When a Si atom (in C3H9O3Si; bonded to O and 2 C, and to O of the surface) of the adsorbed product of the step O-SiMe3* + O3 → O-SiMe2(OOOMe)* (earlier: SiMe3(NMe2) binds at O-H and loses NMe2 as HNMe2) on α-cristobalite SiO<sub>2</sub> (101) with silanol number α<sub>OH</sub> = 4.9 nm⁻² (single silanols) (areal coverage of 0.61 per square nanometer) is calculated with HSE06 ΔSCF on r2SCAN+rVV10 geometries (remark: not checked against measurements; the product may have lower forms), the Si 2p3/2 XPS chemical shift vs. Si bonded to N and 3 C in gas-phase DMATMS is 1.68 eV.